Computed values

| formula | symmetry | functional | remark | enthalpy of mixing ΔH_mix from the P42/mnm end members ZrFe₄Si₂ and ZrFe₄Ge₂ [meV per atom] |
|---|---|---|---|---|
| Zr₂Fe₈Si₃Ge | Amm2, #38 | rMS-RPBEl | doubtful: it includes the strain energy of another functional's geometry | -0.459 |